First-principles data

Crystal & Symmetry & Case & Functional & Remark & Result \\
\hline
Si & - & substitutional C impurity paired with N in an interstitial position, charge +1, Cs symmetry, atom: the defect's C, with 4 Si as neighbours & r2SCAN & - & Einstein wavenumber ν̃_E in the stiffest direction with the remaining atoms held fixed 660 cm⁻¹; Einstein wavenumber along the intermediate principal axis (all other atoms fixed) 529 cm⁻¹; lowest principal Einstein frequency of the atom with the rest of the lattice held fixed 505 cm⁻¹ \\
monoclinic HfO2 & P21/c & Zr on Hf's site next to interstitial H, charge +1, C1 symmetry, atom: the defect's H, with 1 O and 1 Hf as neighbours & r2SCAN & - & Einstein wavenumber ν̃_E in the stiffest direction with the remaining atoms held fixed 3390 cm⁻¹; Einstein wavenumber along the intermediate principal axis (all other atoms fixed) 917 cm⁻¹; lowest principal Einstein frequency of the atom with the rest of the lattice held fixed 739 cm⁻¹ \\
beta-Si3N4 & P63/m & Ge on Si's site next to O on N's site, charge -1, Cs symmetry, atom: the defect's O, with 2 Si as neighbours & HSE06 at r2SCAN's lattice & - & Einstein wavenumber ν̃_E in the stiffest direction with the remaining atoms held fixed 899 cm⁻¹ \\
4H-SiC & - & Be-for-Si substitution paired with H in an interstitial position, 4H polytype, charge -1, nearly C3v symmetry, atom: the defect's H, with 1 C and 1 Be as neighbours & r2SCAN & - & Einstein wavenumber ν̃_E in the stiffest direction with the remaining atoms held fixed 3232 cm⁻¹; Einstein wavenumber along the intermediate principal axis (all other atoms fixed) 481 cm⁻¹; lowest principal Einstein frequency of the atom with the rest of the lattice held fixed 458 cm⁻¹ \\
monoclinic ZnGaInO4 & P2/m & Sn-for-Ga substitution paired with a native O interstitial, Ga and Zn ordered in rows, charge -1, Cs symmetry, atom: the defect's O, with 2 Zn and 1 Sn as neighbours & r2SCAN & further local modes may be missing & Einstein wavenumber ν̃_E in the stiffest direction with the remaining atoms held fixed 753 cm⁻¹; Einstein wavenumber along the intermediate principal axis (all other atoms fixed) 683 cm⁻¹; lowest principal Einstein frequency of the atom with the rest of the lattice held fixed 263 cm⁻¹ \\
corundum (Al2O3) & - & Si-for-Al substitution paired with H in an interstitial position, charge -1, C3 symmetry, atom: the defect's Si, with 1 H and 3 O as neighbours & r2SCAN & - & Einstein wavenumber ν̃_E in the stiffest direction with the remaining atoms held fixed 571 cm⁻¹; Einstein wavenumber along the intermediate principal axis (all other atoms fixed) 447 cm⁻¹; lowest principal Einstein frequency of the atom with the rest of the lattice held fixed 447 cm⁻¹ \\
quartz (SiO2) & P3221 & H in an interstitial position paired with a native O interstitial, charge 0, C1 symmetry, atom: the defect's O, with 1 H, 1 Si and 2 O as neighbours & r2SCAN & - & Einstein wavenumber ν̃_E in the stiffest direction with the remaining atoms held fixed 928 cm⁻¹; Einstein wavenumber along the intermediate principal axis (all other atoms fixed) 401 cm⁻¹; lowest principal Einstein frequency of the atom with the rest of the lattice held fixed 362 cm⁻¹ \\
hafnon (HfSiO4) & - & F-for-O substitution paired with an O vacancy defect, charge -2, Cs symmetry, atom: the defect's F, with 2 Hf, 1 O and 1 Si as neighbours & PBEsol at r2SCAN's lattice & - & Einstein wavenumber ν̃_E in the stiffest direction with the remaining atoms held fixed 418 cm⁻¹ \\
monoclinic ZrHfO4 & Pc & native O interstitial, polar orthorhombic phase, Hf and Zr in alternate (001) planes, charge 0, at a 3-fold site of O, C1 symmetry, atom: the defect's O, with 1 O, 2 Hf and 2 Zr as neighbours & r2SCAN & the structure may be metastable in r2SCAN & Einstein wavenumber ν̃_E in the stiffest direction with the remaining atoms held fixed 761 cm⁻¹; Einstein wavenumber along the intermediate principal axis (all other atoms fixed) 505 cm⁻¹; lowest principal Einstein frequency of the atom with the rest of the lattice held fixed 294 cm⁻¹ \\
AlN & - & O-for-N substitution paired with an Al vacancy defect, charge -2, Cs symmetry, atom: the defect's O, with 3 Al as neighbours & r2SCAN & - & Einstein wavenumber ν̃_E in the stiffest direction with the remaining atoms held fixed 627 cm⁻¹; Einstein wavenumber along the intermediate principal axis (all other atoms fixed) 592 cm⁻¹; lowest principal Einstein frequency of the atom with the rest of the lattice held fixed 374 cm⁻¹ \\
monoclinic Ga2O3 & - & C-for-O substitution paired with a Ti-for-Ga substitution, charge +1, at a 3-fold site of O and a 6-fold site of Ga, Cs symmetry, atom: the defect's C, with 1 O, 2 Ga and 1 Ti as neighbours & r2SCAN & - & Einstein wavenumber ν̃_E in the stiffest direction with the remaining atoms held fixed 741 cm⁻¹; Einstein wavenumber along the intermediate principal axis (all other atoms fixed) 706 cm⁻¹; lowest principal Einstein frequency of the atom with the rest of the lattice held fixed 633 cm⁻¹ \\
monoclinic ZrO2 & P21/c & F on O's site next to Si on Zr's site, charge -1, at a 4-fold site of O, C1 symmetry, atom: the defect's Si, with 3 O as neighbours & PBEsol at r2SCAN's lattice & - & Einstein wavenumber ν̃_E in the stiffest direction with the remaining atoms held fixed 420 cm⁻¹ \\
Ge & - & H in an interstitial position, at the measured lattice, charge +1, D3d symmetry, atom: the defect's H, with 2 Ge as neighbours & r2SCAN & - & Einstein wavenumber ν̃_E in the stiffest direction with the remaining atoms held fixed 1943 cm⁻¹; Einstein wavenumber along the intermediate principal axis (all other atoms fixed) 334 cm⁻¹; lowest principal Einstein frequency of the atom with the rest of the lattice held fixed 321 cm⁻¹ \\
sinoite (Si2N2O) & - & C-for-N substitution, charge +1, C1 symmetry, atom: the defect's C, with 3 Si as neighbours & HSE06 at r2SCAN's lattice & - & Einstein wavenumber ν̃_E in the stiffest direction with the remaining atoms held fixed 833 cm⁻¹ \\
cubic Y2O3 & - & Ge-for-Y substitution paired with a N-for-O substitution, charge +4, C1 symmetry, atom: the defect's N, with 2 O, 1 Ge and 2 Y as neighbours & r2SCAN & - & Einstein wavenumber ν̃_E in the stiffest direction with the remaining atoms held fixed 781 cm⁻¹; Einstein wavenumber along the intermediate principal axis (all other atoms fixed) 588 cm⁻¹; lowest principal Einstein frequency of the atom with the rest of the lattice held fixed 516 cm⁻¹ \\
wurtzite GaN & P63mc & Si on N's site, charge 0, Cs but nearly C3v symmetry, atom: the defect's Si, with 4 Ga as neighbours & r2SCAN & - & Einstein wavenumber ν̃_E in the stiffest direction with the remaining atoms held fixed 454 cm⁻¹; Einstein wavenumber along the intermediate principal axis (all other atoms fixed) 414 cm⁻¹; lowest principal Einstein frequency of the atom with the rest of the lattice held fixed 373 cm⁻¹ \\